Simulation summary

| Crystal | Symmetry | System | Theory | Result |
|---|---|---|---|---|
| ordered YTa0.5Nb0.5O4 | C2, no. 5 | nitrogen on the oxygen site (site 2 of 4), N doping level: 12.5% | DFT-PBE | cell spin magnetic moment 1 μB; largest atomic spin magnetic moment 0.531 μB |
| ordered Cd0.2Zn0.8S(100) slab | I-4m2, no. 119 | 3.9 Å thick | DFT-PBE | ionization potential 5.9 eV |